We ran r2SCAN meta-GGA on RuCo3 [P4/mmm] (in the MnCo3 lattice) and found that its net magnetization is 1.86 Bohr magnetons per atom.
We ran DFT (PBEsol) on ZnAsP [R3m] and found that its calculated density is 5.533 g/cm^3, its mean nearest-neighbour distance is 2.501 Å, its lattice constant a is 3.437 Å, its c-axis lattice parameter is 15.07 Å and its mean bond length between the Zn site and its 12 nearest neighbours is 3.049 Å.
When Nb5Ag2 [I4/mmm] (ε_biax = +2.4% in the (110) plane) is calculated with MGGAC, the DOS near EF (about ±0.2 eV) is 0.867 states/eV per atom.
When UAg2Si2 [P4/nmm] is calculated with DFT (PBEsol) (remark: doubtful), the lattice constant a is 4.154 Å and the c-axis lattice parameter is 10.49 Å.
When YFe2CoC [P4/mmm] is calculated with r2SCAN meta-GGA, the spin polarization near the Fermi level is -72.87 % and the maximum spin magnetic moment on a single atom is 2.580 μ_B.
We ran MACE-MPA-0 (machine-learned potential) on BaNiGe3 [I4mm] and found that its C44 is 39.69 GPa, its polycrystalline Poisson's ratio ν (Hill average) is 0.264, its polycrystalline longitudinal sound velocity is 4.220 km/s, its transverse elastic wave velocity in the polycrystal is 2.391 km/s and its θD from the mean sound velocity is 287.2 K.
We ran B3LYP on cesium lead iodide [Cmcm] and found that its calculated Eg (direct) is 3.565 eV and its median optical excitation energy is 5.983 eV.
We ran OFR2 on Nb2Os [P-3m1] and found that its DOS near EF (about ±0.2 eV) is 0.600 states/eV per atom and its Fermi-surface average of vF is 5.846 10⁵ m/s.
We ran WC on Ba2PtNiS6 [Fm-3m] (external pressure of 2 GPa) and found that its DOS near EF (about ±0.2 eV) is 1.114 states/eV per atom.
We ran PET-OMAD-S (machine-learned potential) on P9Se4S2 [P-1] (remark: without LO-TO splitting) and found that its top zone-centre optical mode is 493 cm^-1.
We ran r2SCAN+D4+SOC on Hg2Zn5S7 [I-4m2] (ε_biax = -3% in the (001) plane) and found that its elastic strain energy is 9.568 meV per atom and its average in-plane stress (tensile positive) is -2.515 GPa.
We ran DFT (PBEsol) on Hf4Si5Ge3 [Cm] and found that its ΔEf is -0.61 eV/atom.